Simulation summary

crystal & case & method & remark & result \\
\hline
HNMe2 adsorbed on hydroxylated β-Ga2O3(010), with 5.8 terminal OH and 5.8 bridging OH per nm² & adsorbed as the whole molecule, 0.73 per square nanometre & r2SCAN+rVV10 & - & E$_{def}$(surface) 0.53 eV; molecular deformation energy on adsorption 0.05 eV; interaction energy of the strained adsorbate and surface in the distortion/interaction analysis -1.90 eV; nonlocal dispersion contribution to the adsorption energy -0.36 eV \\
SiCl$_{4}$/AlN(10-10) with Al–F capping on every top Al and N–H capping on every top N & adsorbed as the whole molecule, 1.08 per square nanometre & r2SCAN+rVV10 & - & E$_{def}$(surface) 0.00 eV; molecular deformation energy on adsorption 0.01 eV; interaction energy of the strained adsorbate and surface in the distortion/interaction analysis -0.48 eV; nonlocal dispersion contribution to the adsorption energy -0.31 eV; change in zero-point vibrational energy on adsorption 0.01 eV; highest-frequency harmonic mode of the adsorbate 620 cm-1 \\
HNMe2 adsorbed on α-quartz SiO2(0001) with 9.7 geminal silanols per nm² & adsorbed as the whole molecule, 0.70 per square nanometre & r2SCAN+rVV10 & - & E$_{def}$(surface) 2.03 eV; molecular deformation energy on adsorption 0.05 eV; interaction energy of the strained adsorbate and surface in the distortion/interaction analysis -2.89 eV; nonlocal dispersion contribution to the adsorption energy -0.19 eV \\
Hf(OtBu)4 adsorbed on TiN(111), with a full layer of NH in the places of the next N & adsorbed as the whole molecule, 0.68 per square nanometre & r2SCAN+rVV10 & an idealized termination & E$_{def}$(surface) 0.04 eV; molecular deformation energy on adsorption 0.06 eV; interaction energy of the strained adsorbate and surface in the distortion/interaction analysis -1.13 eV; nonlocal dispersion contribution to the adsorption energy -0.93 eV \\